Simulation summary

HSE run on cubic gallium monoarsenide, point defect C(As) finished: shortest C–Ga bond length, q = -1 = 2.06 Å, magnitude of the C displacement from its lattice site for defect charge -1 = 0.02 Å
DD-RSH-CAM run on zinc-blende GaSb (space group F-43m), interstitial C finished: shortest C–Ga bond length, q = +1 = 1.91 Å, shortest C–Ga bond length, q = 0 = 1.95 Å, shortest C–Ga bond length, q = -1 = 1.97 Å